First-principles data

DFT-PBEsol run on TaAs2 in I4/mmm finished: ⟨ρλ⟩ (orientational average) = 7.531 10⁻¹⁶ Ω m², in-plane ρ_0 × λ (⊥ c) = 7.487 10⁻¹⁶ Ω m², ρ × λ parallel to the c axis = 7.622 10⁻¹⁶ Ω m², Poisson's ratio (Voigt–Reuss–Hill average) = 0.259, polycrystalline P-wave velocity = 5.024 km/s, transverse acoustic velocity v_T in polycrystalline form = 2.867 km/s
DFT-PBEsol run on Co₂CaP₂ in I4/mmm finished: ⟨ρλ⟩ (orientational average) = 13.00 10⁻¹⁶ Ω m², in-plane ρ_0 × λ (⊥ c) = 14.09 10⁻¹⁶ Ω m², ρ × λ parallel to the c axis = 11.26 10⁻¹⁶ Ω m²
DFT-PBE run on CoFePt in I4mm finished: ⟨ρλ⟩ (orientational average) = 8.481 10⁻¹⁶ Ω m², in-plane ρ_0 × λ (⊥ c) = 6.930 10⁻¹⁶ Ω m², ρ × λ parallel to the c axis = 15.36 10⁻¹⁶ Ω m²
DFT-PBE run on RuCu₂Ni in P4/mmm finished: ⟨ρλ⟩ (orientational average) = 7.233 10⁻¹⁶ Ω m², in-plane ρ_0 × λ (⊥ c) = 6.717 10⁻¹⁶ Ω m², ρ × λ parallel to the c axis = 8.545 10⁻¹⁶ Ω m²